First-principles data

Formula	Case	Theory	Remark	Result
N_O point defect close to the interface of amorphous HfO2 on amorphous InGa3Zn2O8	d = 5.5 Å from interface 1 into a-HfO2, local coordination 4 × Hf	DFT-HSE06	one site in one model; a metastable level; this method missed its lab check; includes rebonding	vertical level above valence band of amorphous InGa3Zn2O8 (charge -1 to 0) 1.02 eV; relaxation energy after the vertical transition (charge -1 to 0) 1.44 eV; mass-weighted displacement ΔQ between the charge states (0/-1) 13.6 amu^½ Å
Ga_Al point defect close to the interface of amorphous Al2O3 on amorphous InGa3Zn2O8	d = 0.3 Å from interface 2 into a-Al2O3, local coordination 4 × O	DFT-HSE06	one site in one model; a metastable level; the glass itself may hold the carrier; this method missed its lab check; includes rebonding	vertical level above valence band of amorphous InGa3Zn2O8 (charge +1 to 0) 2.74 eV; relaxation energy after the vertical transition (charge +1 to 0) 1.91 eV; mass-weighted displacement ΔQ between the charge states (+1/0) 4.3 amu^½ Å